According to HSE06, ZnGa2GeP4 in I-42m has a volume of 20.2 Å³ per atom. According to r2SCAN, Ca2IrNbO6 in P21/c has a density of 6.49 g/cm³, an energy above competing phases of 34 meV/atom and a cohesive energy of 6.09 eV/atom.